DFT results

I4Li2Mg in Cmmm, no. 65, neutral missing lithium atom (V_Li), 42-atom cell, from the pure elements; AM05 (remark: doubtful: it includes the strain energy of another functional's geometry); defect formation enthalpy ΔHf: 3.2 eV
AgLaZn2(001) surface in Pnma, no. 62, 15.3 Å film; DFT (r2SCAN); surface energy per unit area: 0.9 J/m^2
GaAl2As3 in P3m1, (11-20) surface, 8.0 Å film; PBEsol+D3(BJ) (remark: doubtful: it includes the strain energy of another functional's geometry); surface energy per unit area: 1.0 J/m^2
In2O5Zn2(11-20) surface in R3m, no. 160, 6.9 Å film; HSEsol+SOC; calculated energy gap: 2.4 eV; vs observed: In2O5Zn2 (phase not stated): band gap 2.9 eV (3.6e+20 carriers per cm³)
Al2Si2P3Br3 in P31m, sheet, 3 layers; mTASK; calculated energy gap: 2.9 eV
perovskite CrInO3(100) surface, 5.4 Å film; hybrid DFT (HSE06) (remark: not the ground state); ⟨dNN⟩: 1.941 angstrom; slab thickness between the outermost nuclei: 4.480 angstrom; closest atom–atom distance: 1.867 angstrom
Al5As2Sb3(11-20) surface in R3m, no. 160, 4.2 Å film; DFT (r2SCAN); electron affinity χ: 3.7 eV
Fe3Ni2PdPt3 in Cm, no. 8; EAM (force field); compression modulus: 191 GPa
CsSe2TeTl(010) surface in C2/m, no. 12, 8.1 Å film; r2SCAN+rVV10; surface energy per unit area: 0.3 J/m^2
YCu3P2 in P-3m1, (11-20) surface, 7.9 Å film; DFT (LDA) (remark: doubtful: it includes the strain energy of another functional's geometry); surface energy per unit area: 1.2 J/m^2
CrB-type BNi, bromine atom occupying a boron lattice site (Br_B), 1 in 12; DFT (r2SCAN); substitution energy: 6.8 eV
Ba4GeP4Sn in P21, no. 4; DFT (r2SCAN); ρ_calc: 4.624 g cm⁻³; ⟨dNN⟩: 2.715 angstrom; lattice parameter along the a axis: 7.627 angstrom; unit-cell parameter b: 9.694 angstrom; unit-cell edge length c: 8.709 angstrom; angle between the a and c axes of the conventional cell: 105.4 deg